formula, symmetry, case, theory, remark, result
"trisilylamine adsorbed on Si0.5Ge0.5(100), with OH on each dimer's Si and H on its Ge, on alternate sides of the row", -, molecularly adsorbed at 0.82 per nm², r2SCAN+rVV10, one random arrangement of the alloy, "total Bader charge summed over the adsorbate atoms, net of nuclear charge 0.00 e; adsorption-induced vacuum level shift 0.13 eV"
clean Ir(111) surface, -, "N atom (in C2H6N; bonded to 2 C, and to Ir of the surface) of reacted ZrCp(NMe2)3 (split into C9H17N2Zr (on Ir) and C2H6N (on Ir)), coverage = 0.98/nm2", RPBE ΔSCF on r2SCAN+rVV10 geometries, "its lab check passed, but had no case like this; other products may be lower", "E_B(N 1s) (E_F = 0, calibrated to one experimental line) 397.60 eV"
bare Ru(0001), -, "reaction Hf(NMe2)4 → C8H23HfN4* + H* (by C-H scission; Hf(NMe2)4 = tetrakis(dimethylamido)hafnium), 1.01 nm² cell, gas at 10 Pa", transition-state theory on rev-vdW-DF2//r2SCAN+rVV10, this method missed its lab check on sticking probabilities; crowded by its periodic images, "log10 of the net rate per site in s⁻¹ at 150 °C, for this reaction in the absence of competing ones 4.1; log10 of the net rate per site in s⁻¹ at 250 °C, for this reaction in the absence of competing ones 4.1; log10 of the net rate per site in s⁻¹ at 350 °C, for this reaction in the absence of competing ones 4.0; log10 of the net rate per site in s⁻¹ at 450 °C, for this reaction in the absence of competing ones 4.0"
InGaZnO4 in the amorphous state, -, "Ga atom (bonded to 4 O; 3.70 Å from the defect) at interstitial H (charge -1; as H on metal; nearest metals Zn at 1.7 Å, Zn at 1.7 Å, Ga at 2.8 Å, Zn at 3.4 Å and Ga at 3.5 Å)", HSE06 on r2SCAN geometries, such values missed their lab check; a learned potential made the glass; usually not the lowest form at this charge; includes a lasting rearrangement of the glass, ⁷¹Ga QCC (C_Q) 20.4 MHz
"Al(111) surface carrying 7.3 adsorbed oxygen atoms per nm², with no termination before adsorption", -, "removal of one surface atom as Al(g), lateral cell area of 0.83 nm²", r2SCAN+rVV10, not checked against measurements; an upper bound, "ΔE_removal at the most favorable site found, with any ligands drawn from the surface 4.84 eV"
gaseous Cu(hfac)(PEt3), -, hfac: hexafluoroacetylacetonato, PBE0-D3(BJ), -, "μ 7.21 D; HOMO energy, E_HOMO -6.44 eV; computed HOMO–LUMO gap 4.51 eV; vibrational zero-point energy 703.0 kJ mol⁻¹; S⦵(298 K) 722 J/(mol K); ω of the strongest IR band (harmonic) 1230 1/cm"
"(Li, P)-codoped w-GaN with Li on 8.33% and P on 8.33% of cation sites", -, "stress-free, Ga40Li4P4N48 SQS supercell, one configuration", PBEsol, not checked against measurements, lattice parameter a 3.164 angstrom; c lattice parameter 5.164 angstrom
S at the Σ27 (115)[1-10] symmetric tilt grain boundary in fcc Cu, -, one solute atom per 1.00 nm², PBEsol, only its sign in r2SCAN was checked against measurements; the fracture surfaces are metastable, "Rice-Wang embrittlement energy per solute atom, signed negative for embrittlers and positive for cohesion enhancers, solute not redistributed after cleavage -1.33 eV"
decomposition of chemisorbed or physisorbed CHNC(CH3)NCH to surface-bound CHNC(CH3)NC and H on Al/Co-terminated CoAl(110), -, -, rev-vdW-DF2, not checked against measurements, ΔE_rxn (species adsorbed separately) -0.46 eV
zinc-blende CdS, F-43m, W substituting for Cd (WCd), DD-RSH-CAM, -, emission linewidth at room temperature for hole capture by the +1 charge state 0.44 eV
AlN(10-10) slab with a single H adsorbed on every top-layer N and a single NH2 on every top-layer Al, -, "band of the Al-N stretch of NH2 bonded to Al and Hf (mixed with the motion of the slab's own bonds; one mode per cell) at the reacting site after the step N-H* + Hf(NMe2)4 → N-Hf(NMe2)3* + HNMe2, lateral cell size 0.9 nm²", PBEsol, the product may have lower forms, avg. bond length (stretching bonds) 1.882 angstrom
CoCp2 adsorbed on bare C54-TiSi2(001), -, molecularly adsorbed at 0.64 per nm², r2SCAN+rVV10, "partly dissociated, with a bond stretched by over 18%; the thin slab distorts; the surface is metastable, as it has a lower form", largest-magnitude change in C-H bond length on adsorption (signed) 0.036 angstrom
ordered Hf0.5Zr0.5O2, Pc, "Y substituting for Hf (YHf), ordered alloy, lowest-energy configuration for each charge state", HSE06, not checked against measurements, "lowest eigenvalue of the elastic dipole tensor in charge state -1, with the Fermi level at the VBM (positive for lattice expansion) 6.5 eV; intermediate principal value of the elastic dipole tensor (positive = expansive) for charge state -1, Fermi level at the VBM 10.0 eV; largest eigenvalue of the defect force-dipole tensor at charge -1, with the Fermi level at the valence band edge (positive when the defect expands the lattice) 13.2 eV"
dissociation of adsorbed CH3C(C)CH3 into CH3C(C)CH2* and H* on Al-terminated Al3Ti(110), -, -, r2SCAN+rVV10//rev-vdW-DF2, the same calculation in rev-vdW-DF2 missed its lab check, "forward barrier E_a,fwd, referenced to the adsorbed reactant 1.30 eV"
"atomic N adsorbed on 4H-SiC(0001), with one H on each top Si atom", -, "coverage 1.02 per nm², reacted: NH (with H from the surface, on Si)", r2SCAN+rVV10, not checked against measurements; other products may be lower, "adsorption energy with surface reaction, referenced to the gas-phase molecule (exothermic negative) -3.68 eV"
"In-Ga-Zn oxide (amorphous, 1:3:2 metal atomic ratio)", -, "O atom (of a hydroxyl; neighbours Zn at 1.96 Å (which has 4 O), In at 2.11 Å (6 O); H at 0.985 Å; 0.98 Å from the defect) at an O vacancy holding two H (charge +2; as one H on metal and a hydroxyl; the missing O was bonded to 2 Ga and 1 Zn; nearest metals Ga at 1.7 Å, Zn at 1.9 Å, Ga at 2.5 Å, Ga at 3.1 Å and In at 3.5 Å)", LAK ΔSCF on r2SCAN geometries, "a learned potential made the glass; without the cell's charged background, about 0.2 eV higher per unit of positive charge", O 1s core-level binding energy shift relative to the O average in the defect-free film 1.17 eV